HSE06 run on orthorhombic Tm2TeS2 [Immm] (remark: without spin-orbit coupling) finished: p-type Fermi surface complexity factor calculated with the HSE06 hybrid functional = 1.7, minimum effective mass of holes over all directions at the HSE06 level = 0.17 m₀, HSE06 hole effective mass along the heaviest direction = 1.44 m₀, smallest HSE06 direct gap between the top two valence bands near the band edge = 0.20 eV, assured valence-band Fermi surface complexity factor Nv*K* from HSE06 = 1.5, assured DOS mass md* for holes from HSE06 = 0.53 m₀